formation of P(O)(OH)2(OHfF3) and Si(OH)4 from H3PO4 and Si(OH)3(OHfF3) in aqueous solution, 1 mol dm⁻³ in pure water, undissociated forms, no explicit solvent
functional: r2SCAN-D4/SMD//B3LYP-D4
remark: checked against only a few measurements
free-energy change ΔG from reactants to products at 25 °C: -3.0 kJ mol⁻¹

formation of SiH3F and SnH4 from HF and SnH3(SiH3) in aqueous solution, 1 mol dm⁻³ in pure water, undissociated forms, no explicit solvent
functional: PBE0-D3(BJ)/SMD//B3LYP-D4
remark: checked against only a few measurements; the continuum hydrates HF too weakly
free-energy change ΔG from reactants to products at 25 °C: -72.4 kJ mol⁻¹

formation of CH3COOH and Si(OH)2(CH3)(SiH3) from CH3C(O)OOH and SiH(OH)(CH3)(SiH3) in aqueous solution, 1 mol dm⁻³ in pure water, undissociated forms, no explicit solvent
functional: r2SCAN-D4/SMD//B3LYP-D4
remark: checked against only a few measurements
free-energy change ΔG from reactants to products at 25 °C: -432.1 kJ mol⁻¹

formation of GeF4 and Ge(OH)4 from HF and Ge(OH)3(OGeF3) in aqueous solution, 1 mol dm⁻³ in pure water, undissociated forms, no explicit solvent
functional: PBE0-D3(BJ)/SMD//B3LYP-D4
remark: checked against only a few measurements; the continuum hydrates HF too weakly
free-energy change ΔG from reactants to products at 25 °C: -6.4 kJ mol⁻¹

formation of H2O and GeF(OH)2(OSiH3) from H2O2 and GeF(OH)2(SiH3) in aqueous solution, 1 mol dm⁻³ in pure water, undissociated forms, no explicit solvent
functional: ωB97M-V/SMD//B3LYP-D4
remark: checked against only a few measurements
free-energy change ΔG from reactants to products at 25 °C: -431.0 kJ mol⁻¹
ΔE_elec of reaction: -443.6 kJ mol⁻¹

reaction SiF2(NH2)2 + H3PO4 → NH3 + SiF2(NH2)(OP(O)(OH)2) in water, 1 mol dm⁻³ in pure water, undissociated forms, no explicit solvent
functional: PBE0-D3(BJ)/SMD//B3LYP-D4
remark: checked against only a few measurements
free-energy change ΔG from reactants to products at 25 °C: -23.0 kJ mol⁻¹

formation of SiH3(OH) and GeBr(OH)3 from HBr and Ge(OH)3(OSiH3) in aqueous solution, 1 mol dm⁻³ in pure water, undissociated forms, no explicit solvent
functional: r2SCAN-D4/SMD//B3LYP-D4
remark: checked against only a few measurements
free-energy change ΔG from reactants to products at 25 °C: -32.7 kJ mol⁻¹

aqueous HF + P(O)(OH)2(OB(OH)2) reaction that gives H3PO4 + BF(OH)2, 1 mol dm⁻³ in pure water, undissociated forms, no explicit solvent
functional: PBE0-D3(BJ)/SMD//B3LYP-D4
remark: ωB97M-V favors borates' fluorination far too much, to judge by measurements; the continuum hydrates HF too weakly
free-energy change ΔG from reactants to products at 25 °C: -31.7 kJ mol⁻¹

reaction H3PO4 + SiH(OH)(SiH3)2 → H2O + P(O)(OH)2(OSiH(SiH3)2) in water, 1 mol dm⁻³ in pure water, undissociated forms, no explicit solvent
functional: DLPNO-CCSD(T)/CBS//B3LYP-D4 plus ωB97M-V/SMD solvation
remark: checked against only a few measurements
free-energy change ΔG from reactants to products at 25 °C: 0.4 kJ mol⁻¹

the aqueous reaction Cl2 + GeH2(GeH3)2 → HCl + GeHCl(GeH3)2, undissociated molecules at 1 mol/L in pure water, no explicit solvent
functional: ωB97M-V/C-PCM//B3LYP-D4
remark: checked against only a few measurements
free-energy change ΔG from reactants to products at 25 °C: -255.6 kJ mol⁻¹

aqueous reaction HOOCCOOH + In(OH)2(OGa(OH)2(H2O))(H2O) → Ga(OH)2(OC(O)(C(O)(OH)))(H2O) + In(OH)3(H2O), 1 mol dm⁻³ in pure water, undissociated forms, no explicit solvent
functional: ωB97M-V/C-PCM//B3LYP-D4
remark: checked against only a few measurements
free-energy change ΔG from reactants to products at 25 °C: 16.0 kJ mol⁻¹

formation of H2O and GeHF(GeH3)(OGeH3) from H2O2 and GeHF(GeH3)2 in aqueous solution, 1 mol dm⁻³ in pure water, undissociated forms, no explicit solvent
functional: r2SCAN-D4/SMD//B3LYP-D4
remark: checked against only a few measurements
free-energy change ΔG from reactants to products at 25 °C: -361.3 kJ mol⁻¹

reaction Si(OH)3(CH3) + H3PO4 → CH4 + Si(OH)3(OP(O)(OH)2) in water, 1 mol dm⁻³ in pure water, undissociated forms, no explicit solvent
functional: ωB97M-V/C-PCM//B3LYP-D4
remark: checked against only a few measurements
free-energy change ΔG from reactants to products at 25 °C: -102.0 kJ mol⁻¹

the aqueous reaction HF + [Ga(OH)3(NH2)]⁻ → NH3 + [GaF(OH)3]⁻, undissociated molecules at 1 mol/L in pure water, no explicit solvent
functional: ωB97M-V/C-PCM//B3LYP-D4
remark: checked against only a few measurements; continuum solvation is poor at so high a charge
free-energy change ΔG from reactants to products at 25 °C: -107.1 kJ mol⁻¹

the aqueous reaction H3PO4 + SiH3(OH) → H2O + P(O)(OH)2(OSiH3), undissociated molecules at 1 mol/L in pure water, no explicit solvent
functional: r2SCAN-D4/SMD//B3LYP-D4
remark: checked against only a few measurements
free-energy change ΔG from reactants to products at 25 °C: 4.7 kJ mol⁻¹

formation of H2O and SiF(OH)(SiH3)2 from SiHF(SiH3)2 and H2O2 in aqueous solution, 1 mol dm⁻³ in pure water, undissociated forms, no explicit solvent
functional: ωB97M-V/SMD//B3LYP-D4
remark: checked against only a few measurements
free-energy change ΔG from reactants to products at 25 °C: -432.6 kJ mol⁻¹
ΔE_elec of reaction: -450.7 kJ mol⁻¹

formation of GeH3(OH) and GeCl3(OH) from HCl and GeCl2(OH)(OGeH3) in aqueous solution, 1 mol dm⁻³ in pure water, undissociated forms, no explicit solvent
functional: DLPNO-CCSD(T)/CBS//B3LYP-D4 plus ωB97M-V/SMD solvation
remark: checked against only a few measurements
free-energy change ΔG from reactants to products at 25 °C: -17.0 kJ mol⁻¹

formation of CH3COOH and GeH2(SiH3)(OSiH3) from CH3C(O)OOH and GeH2(SiH3)2 in aqueous solution, 1 mol dm⁻³ in pure water, undissociated forms, no explicit solvent
functional: DLPNO-CCSD(T)/CBS//B3LYP-D4 plus ωB97M-V/SMD solvation
remark: checked against only a few measurements
free-energy change ΔG from reactants to products at 25 °C: -425.1 kJ mol⁻¹

formation of GeCl3(OOH) and GeH3(OH) from H2O2 and GeCl3(OGeH3) in aqueous solution, 1 mol dm⁻³ in pure water, undissociated forms, no explicit solvent
functional: DLPNO-CCSD(T)/CBS//B3LYP-D4 plus ωB97M-V/SMD solvation
remark: checked against only a few measurements
free-energy change ΔG from reactants to products at 25 °C: 31.8 kJ mol⁻¹

formation of NH2Br and GaBrCl2(H2O) from Br2 and GaCl2(NH2)(H2O) in aqueous solution, 1 mol dm⁻³ in pure water, undissociated forms, no explicit solvent
functional: LC-ωPBE-D3(BJ)/SMD//B3LYP-D4
remark: checked against only a few measurements
free-energy change ΔG from reactants to products at 25 °C: 36.6 kJ mol⁻¹

formation of GeH3(OH) and GeCl(OH)3 from HCl and Ge(OH)3(OGeH3) in aqueous solution, 1 mol dm⁻³ in pure water, undissociated forms, no explicit solvent
functional: PBE0-D3(BJ)/SMD//B3LYP-D4
remark: checked against only a few measurements
free-energy change ΔG from reactants to products at 25 °C: -33.3 kJ mol⁻¹

reaction H3PO4 + SiF2(OH)(NHSiH3) → SiH3(NH2) + SiF2(OH)(OP(O)(OH)2) in water, 1 mol dm⁻³ in pure water, undissociated forms, no explicit solvent
functional: ωB97M-V/SMD//B3LYP-D4
remark: checked against only a few measurements
free-energy change ΔG from reactants to products at 25 °C: -10.6 kJ mol⁻¹
ΔE_elec of reaction: -14.5 kJ mol⁻¹

the aqueous reaction H2O2 + InCl2(PH2)(H2O) → H2O + InCl2(OPH2)(H2O), undissociated molecules at 1 mol/L in pure water, no explicit solvent
functional: ωB97M-V/SMD//B3LYP-D4
remark: checked against only a few measurements
free-energy change ΔG from reactants to products at 25 °C: -284.4 kJ mol⁻¹
ΔE_elec of reaction: -301.2 kJ mol⁻¹

formation of Si(OH)4 and H2 from H2O and SiH(OH)3 in aqueous solution, 1 mol dm⁻³ in pure water, undissociated forms, no explicit solvent
functional: PBE0-D3(BJ)/SMD//B3LYP-D4
remark: checked against only a few measurements
free-energy change ΔG from reactants to products at 25 °C: -81.8 kJ mol⁻¹